{"compound": "cubic scandium(III) oxide", "space_group": "Ia-3, No. 206", "system": "boron dopant on an oxygen site (BO)", "method": "DD-RSH-CAM", "remark": "this charge state isn't settled", "d_NN(B–Sc) at q = -3 [Å]": 2.12, "B off-site displacement, q = -3 [Å]": 0.33}